Simulation summary

V substituting for Te in HgTeWO6 in P-421m (1 in 4) was studied in PBE (remark: doubtful), where its substitution energy E_sub equals -2.74 eV.
Within PBE, a (0001) film of titanium (approximately 14 Å thick, with Co on the outermost Ti sites) is found to have a D(E) averaged from about 0.2 eV below to about 0.2 eV above EF of 1.244 states/eV per atom, a spin polarisation of the electronic states near the Fermi level of 12.60 % and a largest single-site spin moment (m_max) of 1.080 Bohr magnetons.
A sheet of SnSb2Te4 in R-3m, rhombohedral (1-layer) was studied in HSE06, where its valence band maximum below the vacuum level equals 5.06 eV.
SnTiPbSrO6 in R3m, rhombohedral was studied in GW (G0W0@PBEsol), where its theoretical VBM–CBM gap equals 3.95 eV.
BiBa6Na2SbO12 in R-3, rhombohedral was studied in HSE06+D3(BJ), where its theoretical VBM–CBM gap equals 3.78 eV.
A (110) film of barium telluride (film thickness ~10 Å) was studied in revTPSS, where its CBM depth below vacuum equals 2.44 eV.
CrMnGe2 in Fm-3m, cubic was studied in LDA, where its D(E) averaged from about 0.2 eV below to about 0.2 eV above EF equals 0.778 states/eV per atom, its mean Fermi speed equals 3.086 10⁵ m/s, its spin polarisation of the electronic states near the Fermi level equals -26.40 % and its largest single-site spin moment (m_max) equals 1.426 Bohr magnetons.
Hf2CN in C2/m, monoclinic was studied in r2SCAN, where its D(E) averaged from about 0.4 eV below to about 0.4 eV above EF equals 0.278 states/eV per atom.
the (11-20) SnPbSTe surface in R3m, rhombohedral (8.8 Å thick film) was studied in PBE0@PBE, where its valence band maximum below the vacuum level equals 5.20 eV.
Within LDA, a sheet of 1T-PtSe2 in P-3m1 (1 layer) (remark: doubtful: it includes the strain energy of another functional's geometry) is found to have an enthalpy of formation of -0.23 eV/atom.
InAuO2 in R-3m, rhombohedral was studied in PBEsol, where its enthalpy of formation equals -1.04 eV/atom.
Within r2SCAN, the (11-20) wurtzite magnesium telluride surface (6.8 Å thick film) is found to have a specific surface energy of 0.38 J m-2.